Simulation summary

Within HISS, oxygen vacancy (V_O) close to the interface between amorphous Al<sub>2</sub>O<sub>3</sub> and amorphous SiO<sub>2</sub> (0.9 Å into the amorphous SiO2 from interface 1, total charge 0, reaction: Si-Si + H2O → Si-OH + H-Si) (remark: one path at one site in one model; an end point may not be fully relaxed; the path dips below its end; the products have a lower arrangement; not checked against measurements) is found to have an energy of the final state relative to the neutral site alone and H2O in the gas of 0.51 eV.